Computed values

formula, space group, case, method, remark, result
MoVSe5, "I4mm, #107", -, GGA-PBEsol, -, energy of formation 0.00 eV per atom
AlWN2, "P3m1, #156", +1.2% biaxial strain in the (0001) plane, AM05, -, calculated band gap 0.00 eV
LuLaSe3, "C2/m, #12", -, HSE06@PBE, -, calculated band gap 1.77 eV
Ga3B3N5As, P3m1, "-2.4% biaxial strain in the (0001) plane, other dimensions held", PBE+D3(BJ), doubtful, density of states within about 0.4 eV of the Fermi level 0.116 states/eV per atom